Crystal & Case & Theory & Electron affinity χ [eV] \\
\hline
beta-zinc molybdenum oxide(001) & slab thickness = 4.9 Å & HSE06 hybrid DFT & 3.98 \\